Calculated properties

We ran r²SCAN ΔSCF on r²SCAN+rVV10 geometries on a surface O atom (bonded to 3 Hf, and to Hf of the adsorbate; 1.1 Å below the adsorbate-free surface's top heavy atom) beside the adsorbed product of the step O-Hf(C5H5)(NMe2)2* + O → O-Hf(C5H5)(NMe2)(NMeCH2)* + OH (earlier: HfCp(NMe2)3 binds at O-H and loses NMe2 as HNMe2) on hydroxylated monoclinic HfO2(-111), with 2.3 terminal OH and 2.3 bridging OH per nm² (coverage 0.76 per nm²) (remark: its lab check passed, but had no case like this; the product may have lower forms) and found that its O 1s core ionization energy (relative to the vacuum level of the surface with no adsorbate, calibrated using one experimental peak) is 535.09 eV, its binding energy offset of the oxygen 1s photoemission peak from the substrate's own peak is -0.11 eV, its initial-state term of ΔE<sub>B</sub>(O 1s) relative to the substrate line is -0.08 eV and its O 1s final-state shift vs. the substrate line is -0.03 eV. We ran r²SCAN ΔSCF on r²SCAN+rVV10 geometries on an O atom (in C2H7O3Si; bonded to 2 O) of the adsorbed product of the step O-SiHMe2* + O3 → O-SiMe2(OOOH)* (earlier: SiH2Me2 binds at O-H and loses H as H2) on α-cristobalite SiO<sub>2</sub>(101) surface with 4.9 single silanol groups per nm² (θ = 0.61 nm⁻²) (remark: its lab check passed, but had no case like this; the product may have lower forms; less sure, as electrons probably drifted into a level that the hole pulls down) and found that its O 1s core ionization energy (relative to the vacuum level of the surface with no adsorbate, calibrated using one experimental peak) is 540.70 eV, its binding energy offset of the oxygen 1s photoemission peak from the substrate's own peak is 2.72 eV and its O 1s final-state shift vs. the substrate line is -0.21 eV.